Computed values

SiGeO4 [Cmmm] | LDA | volume: 8.4 Å^3/atom